Crystal; Symmetry; Case; Functional; Result
Sc₂SbS; R3m, no. 160; (112̄0) surface, 9.3 Å slab; DFT (r2SCAN); surface energy 0.96 J/m²
Cd₂Zn₄S₅Se; Pm, no. 6; Bi_Cd (next to 4 S), 1 out of 4; hybrid DFT (HSE06); "calculated widest gap near the Fermi level 0.938 eV; calculated gap between filled and empty levels 0.417 eV; net spin moment of the cell 1 μB; largest spin moment on one atom 0.289 μB"